Simulation summary

Formula  Space group  Method  Longitudinal modulus, as AMSET was given it [GPa]
Zn2GaO2N  Cmc21  strained cells' stresses (r2SCAN)  240